DFT results

MnIn2I4 [P21/m] | r²SCAN+U+rVV10 | magnitude of the Mn spin magnetic moment with spin-orbit coupling: 4.49 Bohr magnetons
C2H6CdO6 [P21/c] | r²SCAN+rVV10 | CBM effective mass: 2.90 m_e
SrI2 [Pbca] | r²SCAN+rVV10 | per-atom electron population of the occupied I(5p) states: 5.7 | DOS-weighted average of E − E_VBM over occupied I 5p states: -1.20 eV
Pt4Ge3Si [Pm] | DFT (r2SCAN) | interband contribution to ε2 at 3 eV: 17 | interband contribution to ε2 at 5 eV: 11
Cu2Ge3Te4 [C2/m] | r²SCAN+rVV10 | DOS-weighted average of E − E_VBM over occupied Te 5s states: -11.63 eV | per-atom electron population of the occupied Te(5p) states: 4.3 | DOS-weighted average of E − E_VBM over occupied Te 5p states: -3.26 eV
La4FeOS6 [Cm] | r²SCAN shifted to the HSE06 gap | zero-frequency electronic refractive index: 2.46 | high-frequency dielectric constant ε∞: 6.07 | refractive index at 589 nm: 2.64 | Δn(λ → ∞): 0.024 | optical birefringence at 589 nm: 0.182 | direct optical absorption onset E_onset at 1 μm⁻¹: 2.30 eV
Ti5TaIn2 [I4/mmm] | DFT (r2SCAN) | mean Ti Bader volume: 13.6 Å^3 | mean Ta Bader volume: 27.2 Å^3 | mean In Bader volume: 25.4 Å^3
K4HfS4 [P-1] | DFT (r2SCAN) | r²SCAN bandgap excluding SOC: 3.64 eV
FeNiAl2 [Fm-3m] | DFT (r2SCAN) | atomic volume: 11.8 Å3/atom
YAgMo2O8 [P-1] | DFT (r2SCAN) | electron effective mass along an axis tilted 26 degrees from [110]: 1.1 m_e | electron effective mass along an axis tilted 20 degrees from [1−11]: 1.9 m_e | electron effective mass along an axis tilted 23 degrees from [10−1]: 7.5 m_e
LaCo2B6 [Immm] | DFT (r2SCAN) (remark: metallic, and in good metals electrons carry most of the heat) | Pugh's ratio B/G: 1.43 | longitudinal sound velocity vL: 8.31 km s⁻¹ | speed of sound (transverse waves): 5.00 km s⁻¹ | average sound velocity: 5.53 km s⁻¹ | Debye characteristic temperature: 785 K | κ_min: 2.3 W/(m K)
NdCuGa3 [I4mm] | DFT (r2SCAN) | mean interband ε″ (800–2500 nm): 39